{"compound": "HfZr₂Ag(110) surface", "space_group": "#123", "system": "d_slab = 8.9 Å", "method": "r²SCAN", "average nearest-neighbor distance [Å]": 2.968, "film thickness (nucleus to nucleus) [Å]": 6.692, "separation of the closest pair of atoms [Å]": 2.925}
{"compound": "fluorite-type PtSn₂(311) surface", "system": "d_slab = 7.8 Å", "method": "r²SCAN", "calculated band gap [eV]": 0.00}